Ga3AsS3 (Cm)
functional: r2SCAN
modulus of rigidity (G): 28.1 GPa
elastic modulus: 69.9 GPa
Poisson coefficient: 0.24
density: 3.99 g cm⁻³
hydrostatic bulk modulus: 44.2 GPa
universal anisotropy index (5G_V/GR + KV/KR − 6): 1.0

Cu6OF11 (P1, No. 1)
functional: r2SCAN
modulus of rigidity (G): 35.1 GPa
elastic modulus: 93.5 GPa
Poisson coefficient: 0.33
density: 5.00 g cm⁻³
hydrostatic bulk modulus: 89.5 GPa
universal anisotropy index (5G_V/GR + KV/KR − 6): 2.1

CaCu4Ga (P-6m2)
functional: r2SCAN
modulus of rigidity (G): 42.7 GPa
elastic modulus: 112 GPa
Poisson coefficient: 0.31
density: 6.58 g cm⁻³
hydrostatic bulk modulus: 97.8 GPa
universal anisotropy index (5G_V/GR + KV/KR − 6): 0.11

HfTi5N4 (C2/m, No. 12)
functional: r2SCAN
modulus of rigidity (G): 126 GPa
elastic modulus: 315 GPa
Poisson coefficient: 0.26
density: 6.68 g cm⁻³
hydrostatic bulk modulus: 216 GPa
universal anisotropy index (5G_V/GR + KV/KR − 6): 0.28

LaYZn2Ga2 (P-3m1, No. 164)
functional: r2SCAN
modulus of rigidity (G): 53.9 GPa
elastic modulus: 130 GPa
Poisson coefficient: 0.21
density: 6.36 g cm⁻³
hydrostatic bulk modulus: 71.8 GPa
universal anisotropy index (5G_V/GR + KV/KR − 6): 0.42

Sc4Pt2Ga5 (P2/m, No. 10)
functional: r2SCAN
modulus of rigidity (G): 49.3 GPa
elastic modulus: 126 GPa
Poisson coefficient: 0.28
density: 7.59 g cm⁻³
hydrostatic bulk modulus: 92.1 GPa
universal anisotropy index (5G_V/GR + KV/KR − 6): 0.40

SrLa3Ag4 (P4/mmm, No. 123)
functional: r2SCAN
modulus of rigidity (G): 18.9 GPa
elastic modulus: 50.2 GPa
Poisson coefficient: 0.33
density: 6.92 g cm⁻³
hydrostatic bulk modulus: 48.7 GPa
universal anisotropy index (5G_V/GR + KV/KR − 6): 0.13

Y2Ru2Sn2C (C2/m, No. 12)
functional: r2SCAN
modulus of rigidity (G): 43.4 GPa
elastic modulus: 114 GPa
Poisson coefficient: 0.32
density: 7.46 g cm⁻³
hydrostatic bulk modulus: 102 GPa
universal anisotropy index (5G_V/GR + KV/KR − 6): 0.91

TiNiPdAl (F-43m)
functional: r2SCAN
modulus of rigidity (G): 44.5 GPa
elastic modulus: 123 GPa
Poisson coefficient: 0.38
density: 7.21 g cm⁻³
hydrostatic bulk modulus: 174 GPa
universal anisotropy index (5G_V/GR + KV/KR − 6): 1.8

Mg6Rh2Pt (P-3m1)
functional: r2SCAN
modulus of rigidity (G): 45.0 GPa
elastic modulus: 115 GPa
Poisson coefficient: 0.28
density: 6.06 g cm⁻³
hydrostatic bulk modulus: 85.5 GPa
universal anisotropy index (5G_V/GR + KV/KR − 6): 0.86

Sc2Ni6Ga (C2/m, No. 12)
functional: r2SCAN
modulus of rigidity (G): 50.3 GPa
elastic modulus: 136 GPa
Poisson coefficient: 0.35
density: 7.14 g cm⁻³
hydrostatic bulk modulus: 154 GPa
universal anisotropy index (5G_V/GR + KV/KR − 6): 0.85

W2O5 (P2/m)
functional: r2SCAN+U
modulus of rigidity (G): 80.3 GPa
elastic modulus: 214 GPa
Poisson coefficient: 0.33
density: 7.89 g cm⁻³
hydrostatic bulk modulus: 207 GPa
universal anisotropy index (5G_V/GR + KV/KR − 6): 6.0